According to rev-vdW-DF2, trigonal W₂Si₂AsP₅ (P3m1) has a mass density of 5.89 g cm⁻³ and a decomposition energy ΔEd (compound minus competing phases) of 47 meV per atom.
At the r²SCAN level, MnCoSn (Pmmn) (no spin) shows an atomic volume of 14 Å3/atom.
According to r²SCAN, orthorhombic ZnSb (Pnnm) has a formation energy from the elements of -0.1 eV per atom. Experiment gives ZnSb (Pbca) a formation enthalpy of -3.6 kcal/mol (298 K).
According to r²SCAN, monoclinic La₄Nd₂O₉ (C2/m) has a modulus of rigidity (G) of 45 GPa and a Young's modulus E of 120 GPa.